DFT results

| Formula | Space group | System | experiment | Functional | Remark | Result |
|---|---|---|---|---|---|---|
| ordered NiGe0.25Si0.75 | No. 146 | - | - | AM05 | doubtful: it includes the strain energy of another functional's geometry | E_form -0.45 eV/atom |
| sulvanite Cu3NbTe4 | P-43m | - | - | PBEsol | - | mean atomic volume 25.2 Å³/atom |
| Pd6MnO8 | No. 225 | - | - | PBE | - | volumetric mass density 7.588 g/cm3; mean nearest-neighbour distance 2.098 angstrom; unit-cell edge length a 8.959 angstrom; average of the 6 shortest interatomic distances from the Pd site 2.253 angstrom |
| TaVS5 | No. 107 | at 1 GPa | - | PET-OMAD-S (machine-learned potential) | - | mean atomic volume 30.2 Å³/atom |
| KI | Pm-3m | - | KI (Fm-3m): band gap 6.34 eV | r2SCAN | - | theoretical electronic band gap 4.04 eV |
| ordered AlAs0.25Sb0.75 | No. 65 | - | - | PBEsol | - | mean atomic volume 20.6 Å³/atom |
| Fe2CoPd | No. 123 | - | - | PBE | - | magnetic moment per atom 1.84 Bohr magnetons per atom |
| cubic SrRuO3 | - | at 5 GPa | - | r2SCAN+rVV10 | doubtful: it includes the strain energy of another functional's geometry | enthalpy relative to the Cmcm phase 2.120 meV atom⁻¹ |